Simulation summary

r²SCAN+rVV10 run on adsorbed N2H4 on alpha-cristobalite SiO2(101), 4.9 single SiOH/nm², coverage 0.61 per nm², intact finished: energy cost of deforming the surface to its adsorbed geometry = 0.30 eV, E(adsorbate in adsorbed geometry) − E(relaxed free adsorbate) = 0.04 eV, interaction energy between the deformed adsorbate and the deformed surface = -1.27 eV, nonlocal vdW term of the adsorption energy = -0.14 eV, change in zero-point energy upon adsorption = 0.10 eV, harmonic wavenumber of the highest-frequency adsorbate mode = 3562 1/cm